Computed values

When the wet chemical oxidation of the Ge-Si bond in SiGe (cluster model GeH(GeH3)(SiH3)-SiH3) by HO2⁻ in water (3 extra explicit H2O, [etchant] = 1 M, multistep oxidation, not the lowest path found) is calculated with PBE0-D3(BJ)/SMD//B3LYP-D4 (remark: this method missed its lab check; ωB97M-V's barriers for Ge and SiGe are far above those from measured etch rates), the Gibbs energy of activation at 25 °C taken as the largest increase from the reactants or any preceding minimum is 40.9 kJ/mol. When the aqueous cleavage of the Si-O bond of SiF-O at a corner of the cube Si8O12, whose other corners bear H (a cluster model of SiO2) by water (3 further explicit waters, in pure water, associative path) is calculated with ωB97M-V/C-PCM//B3LYP-D4 (remark: this method missed its lab check), the Gibbs energy of activation at 25 °C taken as the largest increase from the reactants or any preceding minimum is 67.8 kJ/mol and the common logarithm of the transition-state theory (TST) rate per bond per second in pure water at 25 °C is 0.9. When Si-Si cleavage by HF2⁻(aq) in SiGe modeled as the SiH2(OH)-Si(SiH3)(GeH3)2 cluster (plus 3 explicit H2O, etchant conc. 1 M, proceeding associatively) is calculated with ωB97M-V/SMD//B3LYP-D4 (remark: this method missed its lab check), the Gibbs energy of activation at 25 °C taken as the largest increase from the reactants or any preceding minimum is 48.2 kJ/mol, the decadic logarithm of the Eyring–Polanyi rate per bond in s⁻¹ at 25 °C with etchant at 1 mol dm⁻³ is 4.4 and the base-10 logarithm of the second-order rate constant per bond in L/(mol·s) from the Eyring equation at 25 °C and infinite dilution is 4.4. We ran DLPNO-CCSD(T)/CBS//B3LYP-D4 plus ωB97M-V/SMD solvation on the aqueous cleavage of the Si-Si bond of Si(OH)3-SiH3 (a cluster model of silicon) by HF2⁻ (3 further explicit waters, etchant at 1 mol/L, associative path) (remark: this method missed its lab check) and found that its Gibbs energy of activation at 25 °C taken as the largest increase from the reactants or any preceding minimum is 55.4 kJ/mol and its decadic logarithm of the Eyring–Polanyi rate per bond in s⁻¹ at 25 °C with etchant at 1 mol dm⁻³ is 3.1. We ran LC-ωPBE-D3(BJ)/SMD//B3LYP-D4 on the aqueous cleavage of the Al-O bond of Al(OH)2(H2O)-OSi(OH)3 (a cluster model of a silicate of Al) by NH3 (3 further explicit waters, etchant at 1 mol/L, a path on which the metal first binds the new group) (remark: this method missed its lab check; the metal has fewer neighbors than in many solids, so may react far more easily than its film; the metal may hold too few waters; ωB97M-V's barriers on metals are below measured ones; forms with a further bridge, which can be much lower, were left out) and found that its Gibbs energy of activation at 25 °C taken as the largest increase from the reactants or any preceding minimum is 55.5 kJ/mol and its decadic logarithm of the Eyring–Polanyi rate per bond in s⁻¹ at 25 °C with etchant at 1 mol dm⁻³ is 3.1. When the aqueous Si-Si bond oxidation reaction Si(OH)3-SiH3 + HOCl (cluster model of silicon) (3 extra explicit waters, c(etchant) = 1 mol/L, oxidation in one step) is calculated with ωB97M-V/SMD//B3LYP-D4 (remark: this method missed its lab check), the Gibbs energy of activation at 25 °C taken as the largest increase from the reactants or any preceding minimum is 75.5 kJ/mol, the decadic logarithm of the Eyring–Polanyi rate per bond in s⁻¹ at 25 °C with etchant at 1 mol dm⁻³ is -0.4 and the base-10 logarithm of the second-order rate constant per bond in L/(mol·s) from the Eyring equation at 25 °C and infinite dilution is -0.4. We ran PBE0-D3(BJ)/SMD//B3LYP-D4 on Si–N bond cleavage by aqueous HF2⁻ in the silicon nitride cluster model Si(NH2)3-NHSi(OH)3 (plus 3 explicit H2O, etchant conc. 1 M, proceeding associatively) (remark: this method missed its lab check; probably overstates the barrier, as another protonated group would leave first; ωB97M-V's Si-N barriers are far below those from measured etch rates) and found that its Gibbs energy of activation at 25 °C taken as the largest increase from the reactants or any preceding minimum is 40.9 kJ/mol and its decadic logarithm of the Eyring–Polanyi rate per bond in s⁻¹ at 25 °C with etchant at 1 mol dm⁻³ is 5.6. When the breaking of the Si-O bond in a cluster model of SiO2, Si(OH)3-OSiH3, on reaction with H3PO4 in the aqueous phase (3 extra explicit H2O, [etchant] = 1 M, associative alternative to the lowest pathway found) is calculated with ωB97M-V/C-PCM//B3LYP-D4 (remark: this method missed its lab check), the Gibbs energy of activation at 25 °C taken as the largest increase from the reactants or any preceding minimum is 90.7 kJ/mol. We ran ωB97M-V/C-PCM//B3LYP-D4 on the oxidation of the Si–H bond in the SiGe cluster model Si(GeH3)F2–H by H2O2 in aqueous solution (3 additional explicit water molecules, 1 M etchant, stepwise oxidation) (remark: this method missed its lab check; probably too high, as this functional overestimates saddles with a long O-O bond) and found that its Gibbs energy of activation at 25 °C taken as the largest increase from the reactants or any preceding minimum is 102.9 kJ/mol and its decadic logarithm of the Eyring–Polanyi rate per bond in s⁻¹ at 25 °C with etchant at 1 mol dm⁻³ is -5.2. We ran r2SCAN-D4/SMD//B3LYP-D4 on the aqueous cleavage of the Sc-O bond of Sc(OH)F(H2O)-OSc(OH)2(H2O) (a cluster model of Sc2O3) by F⁻ (3 further explicit waters, etchant at 1 mol/L, an alternative to the lowest path found, a path on which the metal first binds the new group) (remark: this method missed its lab check; the metal has fewer neighbors than in many solids, so may react far more easily than its film; the metal may hold too few waters; ωB97M-V's barriers on metals are below measured ones; forms with a further bridge, which can be much lower, were left out) and found that its Gibbs energy of activation at 25 °C taken as the largest increase from the reactants or any preceding minimum is 45.8 kJ/mol. We ran LC-ωPBE-D3(BJ)/SMD//B3LYP-D4 on the aqueous cleavage of the Ge-H bond of GeH(GeH3)2-H (a cluster model of germanium) by acid hydrolysis with H3O⁺ (microsolvated by 3 additional H2O, c(etchant) = 1 mol/L, direct path without an adduct) (remark: this method missed its lab check; ωB97M-V's barriers for Ge and SiGe are far above those from measured etch rates) and found that its Gibbs energy of activation at 25 °C taken as the largest increase from the reactants or any preceding minimum is 145.7 kJ/mol and its decadic logarithm of the Eyring–Polanyi rate per bond in s⁻¹ at 25 °C with etchant at 1 mol dm⁻³ is -12.7. We ran r2SCAN-D4/SMD//B3LYP-D4 on the aqueous cleavage of the Si-O bond of Si(NH2)(OH)2-OSiH3 (a cluster model of silicon oxynitride) by acid hydrolysis with H3O⁺ (3 further explicit waters, etchant at 1 mol/L, an alternative to the lowest path found, associative path) (remark: this method missed its lab check) and found that its Gibbs energy of activation at 25 °C taken as the largest increase from the reactants or any preceding minimum is 37.3 kJ/mol. We ran ωB97M-V/C-PCM//B3LYP-D4 on the aqueous cleavage of the Si-O bond of Si(OH)2-O in the ring Si(OH)2O(SiH2O)2 (a cluster model of strained SiO2) by acid hydrolysis with H3O⁺ (plus 3 explicit H2O, etchant conc. 1 M, proceeding associatively) (remark: this method missed its lab check; probably too high, as the hydronium must stay beside the bond) and found that its Gibbs energy of activation at 25 °C taken as the largest increase from the reactants or any preceding minimum is 93.8 kJ/mol and its decadic logarithm of the Eyring–Polanyi rate per bond in s⁻¹ at 25 °C with etchant at 1 mol dm⁻³ is -3.6. We ran ωB97M-V/C-PCM//B3LYP-D4 on the aqueous cleavage of the Si-Si bond of Si(SiH3)F2-SiH3 (a cluster model of silicon) by water (helped by F⁻) (3 further explicit waters, etchant at 1 mol/L, an alternative to the lowest path found, associative path) (remark: this method missed its lab check) and found that its Gibbs energy of activation at 25 °C taken as the largest increase from the reactants or any preceding minimum is 63.0 kJ/mol. We ran ωB97M-V/SMD//B3LYP-D4 on the aqueous cleavage of the In-O bond of In(OH)2(H2O)-OZn(OH)(H2O)2 (a cluster model of an oxide of In, Ga, Zn or Sn, such as IGZO or ITO) by HF (3 further explicit waters, etchant at 1 mol/L, a path on which the metal first binds the new group) (remark: this method missed its lab check; the metal has fewer neighbors than in many solids, so may react far more easily than its film; the metal may hold too few waters; ωB97M-V's barriers on metals are below measured ones; forms with a further bridge, which can be much lower, were left out) and found that its Gibbs energy of activation at 25 °C taken as the largest increase from the reactants or any preceding minimum is 42.2 kJ/mol and its decadic logarithm of the Eyring–Polanyi rate per bond in s⁻¹ at 25 °C with etchant at 1 mol dm⁻³ is 5.4. We ran ωB97M-V/SMD//B3LYP-D4 on rupture of the In–As bond of In(OH)2(H2O)-AsH2 (a molecular model of InAs) on attack by acetic acid in water (with 3 extra explicit water molecules and 1 M etchant, route where the new group first attaches to the metal) (remark: this method missed its lab check; the metal has fewer neighbors than in many solids, so may react far more easily than its film; the metal may hold too few waters; ωB97M-V's barriers on metals are below measured ones) and found that its Δ‡G at 25 °C (greatest increase from the reactants or any preceding local minimum, counting those off the path) is 99.2 kJ/mol and its decadic logarithm of the Eyring–Polanyi rate per bond in s⁻¹ at 25 °C with etchant at 1 mol dm⁻³ is -4.6. We ran DLPNO-CCSD(T)/CBS//B3LYP-D4 plus ωB97M-V/SMD solvation on the aqueous oxidation of the Si-Si bond of Si(SiH3)2(OH)-SiH3 (a cluster model of silicon) by HO2⁻ (2 further explicit waters, etchant at 1 mol/L, multistep oxidation) (remark: this method missed its lab check) and found that its Gibbs energy of activation at 25 °C taken as the largest increase from the reactants or any preceding minimum is 27.9 kJ/mol and its decadic logarithm of the Eyring–Polanyi rate per bond in s⁻¹ at 25 °C with etchant at 1 mol dm⁻³ is 7.9. When the oxidative attack of H2O2 on the Si–Ge bond of the SiH2(OH)–Ge(GeH3)3 cluster model of SiGe in water (3 additional explicit water molecules, 1 M etchant, stepwise oxidation) is calculated with ωB97M-V/C-PCM//B3LYP-D4 (remark: this method missed its lab check; ωB97M-V's barriers for Ge and SiGe are far above those from measured etch rates), the Gibbs energy of activation at 25 °C taken as the largest increase from the reactants or any preceding minimum is 97.4 kJ/mol and the decadic logarithm of the Eyring–Polanyi rate per bond in s⁻¹ at 25 °C with etchant at 1 mol dm⁻³ is -4.3. We ran LC-ωPBE-D3(BJ)/SMD//B3LYP-D4 on In–O bond scission in In(OH)F(H2O)-OIn(OH)2(H2O), a molecular model of In2O3, via acidic hydrolysis with H3O⁺ in water (explicit solvation by 3 extra waters, 1 molar etchant, hydrolytic mechanism) (remark: this method missed its lab check; the metal has fewer neighbors than in many solids, so may react far more easily than its film; the metal may hold too few waters; ωB97M-V's barriers on metals are below measured ones; forms with a further bridge, which can be much lower, were left out) and found that its Gibbs energy of activation at 25 °C taken as the largest increase from the reactants or any preceding minimum is 54.0 kJ/mol and its decadic logarithm of the Eyring–Polanyi rate per bond in s⁻¹ at 25 °C with etchant at 1 mol dm⁻³ is 3.3. When the aqueous cleavage of the Si-Si bond of SiH2-SiH2 in the ring SiH2(SiH2)3 (a cluster model of amorphous silicon) by F⁻ (3 extra explicit H2O, [etchant] = 1 M, associative alternative to the lowest pathway found) is calculated with DLPNO-CCSD(T)/CBS//B3LYP-D4 plus ωB97M-V/SMD solvation (remark: this method missed its lab check), the Gibbs energy of activation at 25 °C taken as the largest increase from the reactants or any preceding minimum is 69.2 kJ/mol. We ran LC-ωPBE-D3(BJ)/SMD//B3LYP-D4 on the aqueous cleavage of the Si-O bond of Si(OSiH3)2(OH)-OSiH3 (a cluster model of SiO2) by water (helped by NH4⁺) (3 extra explicit H2O, [etchant] = 1 M, associative alternative to the lowest pathway found) (remark: this method missed its lab check) and found that its Gibbs energy of activation at 25 °C taken as the largest increase from the reactants or any preceding minimum is 93.9 kJ/mol. We ran PBE0-D3(BJ)/SMD//B3LYP-D4 on H3PO4-induced Si–O bond scission of the Si(OH)3-OB(OH)3⁻ anion, a cluster model for borosilicate glass, in water (plus 3 explicit H2O, etchant conc. 1 M, proceeding associatively) (remark: this method missed its lab check) and found that its Gibbs energy of activation at 25 °C taken as the largest increase from the reactants or any preceding minimum is 61.6 kJ/mol and its decadic logarithm of the Eyring–Polanyi rate per bond in s⁻¹ at 25 °C with etchant at 1 mol dm⁻³ is 2.0. We ran r2SCAN-D4/SMD//B3LYP-D4 on Ga–N hydrolysis (cluster: Ga(OH)2(H2O)-NHGa(OH)2(H2O), model for: GaN, reagent and solvent: water) (hydrolysis pathway, in pure water, 3 extra water molecules treated explicitly) (remark: this method missed its lab check; the metal has fewer neighbors than in many solids, so may react far more easily than its film; the metal may hold too few waters; ωB97M-V's barriers on metals are below measured ones; forms with a further bridge, which can be much lower, were left out) and found that its Gibbs energy of activation at 25 °C taken as the largest increase from the reactants or any preceding minimum is 59.6 kJ/mol and its common logarithm of the transition-state theory (TST) rate per bond per second in pure water at 25 °C is 2.3. When the cleavage of the Si–O bond of Si(OH)F2-OH by HF in the presence of H3O⁺ in water (1 M pre-complexed etchant, +3 explicit H2O, associative route) is calculated with LC-ωPBE-D3(BJ)/SMD//B3LYP-D4 (remark: this method missed its lab check), the Gibbs energy of activation at 25 °C taken as the largest increase from the reactants or any preceding minimum is 52.2 kJ/mol and the log10 of the reaction rate per bond in 1/s from the Eyring equation at 25 °C with the preassociated etchant complex at 1 M is 3.6. We ran LC-ωPBE-D3(BJ)/SMD//B3LYP-D4 on the rupture of the Zr–N bond of ZrF3-NHZr(OH)3 (a molecular model of the oxidised surface of zirconium nitride) by the HF2⁻ anion in water (with 3 extra explicit water molecules and 1 M etchant, route where the new group first attaches to the metal) (remark: this method missed its lab check; another path, with a much lower barrier, may be taken instead; the metal has fewer neighbors than in many solids, so may react far more easily than its film; the metal may hold too few waters; ωB97M-V's barriers on metals are below measured ones; forms with a further bridge, which can be much lower, were left out) and found that its Gibbs energy of activation at 25 °C taken as the largest increase from the reactants or any preceding minimum is 84.2 kJ/mol and its decadic logarithm of the Eyring–Polanyi rate per bond in s⁻¹ at 25 °C with etchant at 1 mol dm⁻³ is -2.0. When the aqueous cleavage of the Sn-O bond of Sn(OH)3-OSi(OH)3 (a cluster model of a silicate of Sn) by HF2⁻ (3 further explicit waters, etchant at 1 mol/L, a path on which the metal first binds the new group) is calculated with ωB97M-V/SMD//B3LYP-D4 (remark: this method missed its lab check; the metal has fewer neighbors than in many solids, so may react far more easily than its film; the metal may hold too few waters; ωB97M-V's barriers on metals are below measured ones; forms with a further bridge, which can be much lower, were left out), the Gibbs energy of activation at 25 °C taken as the largest increase from the reactants or any preceding minimum is 52.1 kJ/mol and the decadic logarithm of the Eyring–Polanyi rate per bond in s⁻¹ at 25 °C with etchant at 1 mol dm⁻³ is 3.7. We ran r2SCAN-D4/SMD//B3LYP-D4 on the aqueous cleavage of the Si-N bond of Si(NHSiH3)2F-NHSiH3 (a cluster model of silicon nitride) by HF with H3O⁺ (3 further explicit waters, etchant at 1 mol/L, its parts already together, an alternative to the lowest path found, associative path) (remark: this method missed its lab check; ωB97M-V's Si-N barriers are far below those from measured etch rates) and found that its Gibbs energy of activation at 25 °C taken as the largest increase from the reactants or any preceding minimum is 40.0 kJ/mol. When HF-assisted hydrolysis of the Si–F bond in Si(OSiH3)(OH)2–F (a cluster model of fluorinated SiO2) in aqueous solution (plus 3 explicit H2O, etchant conc. 1 M, proceeding associatively) is calculated with r2SCAN-D4/SMD//B3LYP-D4 (remark: this method missed its lab check), the Gibbs energy of activation at 25 °C taken as the largest increase from the reactants or any preceding minimum is 67.0 kJ/mol and the decadic logarithm of the Eyring–Polanyi rate per bond in s⁻¹ at 25 °C with etchant at 1 mol dm⁻³ is 1.1. When Si–O bond rupture in Si(OH)3-OH on reaction with HF in aqueous medium (3 extra explicit H2O, [etchant] = 1 M, associative alternative to the lowest pathway found) is calculated with ωB97M-V/C-PCM//B3LYP-D4 (remark: this method missed its lab check), the Gibbs energy of activation at 25 °C taken as the largest increase from the reactants or any preceding minimum is 77.7 kJ/mol. We ran ωB97M-V/C-PCM//B3LYP-D4 on the breaking of the Si-O bond by H2O attack on Si(OSiH3)(CH3)2-OSiH3 (a molecular model of low-k organosilicate) in aqueous media (3 additional explicit water molecules, pure water, associative mechanism) (remark: this method missed its lab check) and found that its Gibbs energy of activation at 25 °C taken as the largest increase from the reactants or any preceding minimum is 138.1 kJ/mol and its common logarithm of the transition-state theory (TST) rate per bond per second in pure water at 25 °C is -11.4. When the aqueous cleavage of the Si-Si bond of SiH2(OH)-SiH2BH3⁻ (a cluster model of boron-doped silicon) by F⁻ (3 further explicit waters, etchant at 1 mol/L, an alternative to the lowest path found, associative path) is calculated with LC-ωPBE-D3(BJ)/SMD//B3LYP-D4 (remark: this method missed its lab check; rough, as a constrained structure stands in for a saddle; continuum solvation is poor at so high a charge), the Gibbs energy of activation at 25 °C taken as the largest increase from the reactants or any preceding minimum is 145.6 kJ/mol. We ran LC-ωPBE-D3(BJ)/SMD//B3LYP-D4 on borosilicate glass Si-O scission by H3PO4 (aqueous, cluster model SiF3-OB(OH)2) (plus 3 explicit H2O, etchant conc. 1 M, proceeding associatively) (remark: this method missed its lab check; rough, as its top isn't a saddle) and found that its Gibbs energy of activation at 25 °C taken as the largest increase from the reactants or any preceding minimum is 31.5 kJ/mol and its decadic logarithm of the Eyring–Polanyi rate per bond in s⁻¹ at 25 °C with etchant at 1 mol dm⁻³ is 7.3.